crystal; system; method; remark; shortest bond from adsorbate C to surface Pd [Å]
CCTBA/clean Pd(111); coverage 0.61 per nm², intact; rev-vdW-DF2; partly dissociated, with a bond stretched by over 18%; 1.99